DFT results

crystal; system; method; remark; result
reaction H2* → 2 H* on Ru(0001) precovered with 1.3 cymene per nm²; 1.59 nm² cell, cymene: p-cymene; harmonic transition-state theory on rev-vdW-DF2; "this method missed its lab check on clean surfaces' barriers; any barrier to entering the layer is left out"; decadic logarithm of the reactive sticking coefficient at 300 °C in the absence of blocking by the layer 0.0
reaction Rh(Me-amd)(CO)2* → Rh(CO)2* + Me-amd* on Rh(111) precovered with 11.4 Al per nm²; 1.57 nm² cell, Me-amd: N,N'-dimethylacetamidinate; harmonic transition-state theory on r2SCAN+rVV10//rev-vdW-DF2; "the same calculation in rev-vdW-DF2 missed its lab check on clean surfaces' barriers; the layer has a lower arrangement that the search missed; the surface itself rearranges; the search may have missed a lower arrangement of the layer; no saddle, as the path falls straight to the products; the slab's lower magnetic state isn't used; may be too fast, as any rise to the separated fragments isn't counted"; log₁₀ of the surface reaction probability per collision from the gas phase at 300 °C 0.0
HCOOH(ads) → HCOO(ads) + H(ads) on Mo(321) at an I precoverage of 5.4 nm⁻²; 1.11 nm² cell; harmonic transition-state theory on optB88-vdW//rev-vdW-DF2; "the same calculation in rev-vdW-DF2 missed its lab check on clean surfaces' barriers; any barrier to entering the layer is left out"; decadic logarithm of the reactive sticking coefficient at 300 °C in the absence of blocking by the layer -1.5